DFT results

MgBrAt (C2/m), sheet, 2 layers; HSE06+D3; theoretical minimum direct band gap 3.736 eV; directionally averaged hole effective mass (harmonic mean) 0.421 mₑ
CsLaSTe (R3m), (11-20) surface, 11.2 Å film; optB88-vdW; theoretical minimum direct band gap 1.545 eV